At the PET-OMat-S (machine-learned potential) level, Ru2PtNiAl4 (space group P4mm) shows a C44 of 97.53 GPa, a Poisson's ratio (Voigt–Reuss–Hill average) of 0.289, a polycrystalline longitudinal sound velocity of 5.871 km s⁻¹, a polycrystalline transverse sound velocity of 3.197 km s⁻¹ and a Debye temperature from elastic constants of 446.3 K. According to EAM (force field), tetragonal Fe$_{7}$Ni$_{9}$ (space group I4/mmm) (remark: not the ground state; doubtful: it relaxed to a cell whose proportions differ from the given one's by over 8%) has a C44 of 106.9 GPa and a Poisson's ratio (Voigt–Reuss–Hill average) of 0.325. According to DFT-LDA, tetragonal ordered GeS$_{0.5}$Se$_{0.5}$ (space group P4/mmm) has a C44 of 35.57 GPa, a Poisson's ratio (Voigt–Reuss–Hill average) of 0.200, a polycrystalline longitudinal sound velocity of 5.199 km s⁻¹, a polycrystalline transverse sound velocity of 3.183 km s⁻¹ and a Debye temperature from elastic constants of 386.6 K. According to MACE-MPA-0 (machine-learned potential), Pb2Sn2CdS5 (space group R3m) has a C44 of 25.95 GPa, a Poisson's ratio (Voigt–Reuss–Hill average) of 0.340, a polycrystalline longitudinal sound velocity of 3.489 km s⁻¹, a polycrystalline transverse sound velocity of 1.718 km s⁻¹ and a Debye temperature from elastic constants of 196.4 K. According to PET-MAD-S 1.6 (machine-learned potential), tetragonal Ir$_{4}$Mg$_{3}$Si (space group I4/mmm) (using the Ir$_{4}$Zn$_{3}$Si cell parameters) has a C44 of 130.7 GPa, a Poisson's ratio (Voigt–Reuss–Hill average) of 0.261, a polycrystalline longitudinal sound velocity of 5.337 km s⁻¹, a polycrystalline transverse sound velocity of 3.033 km s⁻¹ and a Debye temperature from elastic constants of 424.0 K. According to PET-OMat-S (machine-learned potential), tetragonal In$_{3}$P$_{2}$As (space group I4/mmm) has a C44 of 17.22 GPa, a Poisson's ratio (Voigt–Reuss–Hill average) of 0.301, a polycrystalline longitudinal sound velocity of 4.021 km s⁻¹, a polycrystalline transverse sound velocity of 2.144 km s⁻¹ and a Debye temperature from elastic constants of 254.4 K. At the SevenNet-0 (machine-learned potential) level, Al3Ga3N5As (space group P3m1) shows a C44 of 1.20 GPa and a Poisson's ratio (Voigt–Reuss–Hill average) of 0.377. According to PET-OMat-S (machine-learned potential), rhombohedral Y$_{2}$FeCo$_{3}$ (space group R-3m) has a C44 of 32.79 GPa, a Poisson's ratio (Voigt–Reuss–Hill average) of 0.359, a polycrystalline longitudinal sound velocity of 4.376 km s⁻¹, a polycrystalline transverse sound velocity of 2.053 km s⁻¹ and a Debye temperature from elastic constants of 276.3 K. At the SevenNet-l3i5 (machine-learned potential) level, tetragonal V$_{5}$CrFe$_{4}$ (space group P4/mmm) shows a C44 of 33.71 GPa, a Poisson's ratio (Voigt–Reuss–Hill average) of 0.423, a polycrystalline longitudinal sound velocity of 6.289 km s⁻¹, a polycrystalline transverse sound velocity of 2.293 km s⁻¹ and a Debye temperature from elastic constants of 335.6 K. According to PET-OMat-S (machine-learned potential), tetragonal ordered Hf$_{0.5}$Ti$_{2.5}$Ge$_{2}$ (space group P4/m) has a C44 of 98.15 GPa, a Poisson's ratio (Voigt–Reuss–Hill average) of 0.224, a polycrystalline longitudinal sound velocity of 5.829 km s⁻¹, a polycrystalline transverse sound velocity of 3.477 km s⁻¹ and a Debye temperature from elastic constants of 448.4 K. According to MACE-MPA-0 (machine-learned potential), tetragonal ZrTa$_{7}$ (space group P4/mmm) has a C44 of 34.85 GPa, a Poisson's ratio (Voigt–Reuss–Hill average) of 0.424, a polycrystalline longitudinal sound velocity of 3.682 km s⁻¹, a polycrystalline transverse sound velocity of 1.335 km s⁻¹ and a Debye temperature from elastic constants of 169.9 K. According to CHGNet 0.3.0 (machine-learned potential), rhombohedral Y$_{3}$GaO$_{6}$ (space group R3) has a C44 of 39.29 GPa, a Poisson's ratio (Voigt–Reuss–Hill average) of 0.356, a polycrystalline longitudinal sound velocity of 6.010 km s⁻¹, a polycrystalline transverse sound velocity of 2.838 km s⁻¹ and a Debye temperature from elastic constants of 399.2 K. At the EAM (force field) level, trigonal Ag$_{2}$NiAl$_{3}$ (space group P3m1) (remark: doubtful: it relaxed to a cell whose proportions differ from the given one's by over 8%) shows a C44 of 22.64 GPa, a Poisson's ratio (Voigt–Reuss–Hill average) of 0.363, a polycrystalline longitudinal sound velocity of 4.852 km s⁻¹, a polycrystalline transverse sound velocity of 2.247 km s⁻¹ and a Debye temperature from elastic constants of 299.1 K. At the SevenNet-l3i5 (machine-learned potential) level, Co2NiO3 (space group P-3m1) (remark: not the ground state; doubtful: it relaxed to a cell whose proportions differ from the given one's by over 8%) shows a C44 of 50.39 GPa, a Poisson's ratio (Voigt–Reuss–Hill average) of 0.319, a polycrystalline longitudinal sound velocity of 5.768 km s⁻¹, a polycrystalline transverse sound velocity of 2.976 km s⁻¹ and a Debye temperature from elastic constants of 465.3 K. According to PET-OMAD-S (machine-learned potential), Ta3GaC2 (space group P63/mmc) has a C44 of 149.8 GPa, a Poisson's ratio (Voigt–Reuss–Hill average) of 0.276, a polycrystalline longitudinal sound velocity of 5.163 km s⁻¹, a polycrystalline transverse sound velocity of 2.871 km s⁻¹ and a Debye temperature from elastic constants of 405.1 K. At the r2SCAN+rVV10 level, Mo2Ta2S5Te3 (space group P3m1) shows a C44 of 12.84 GPa, a maximum atom-resolved spin moment of 0.348 μB and a Poisson's ratio (Voigt–Reuss–Hill average) of 0.243.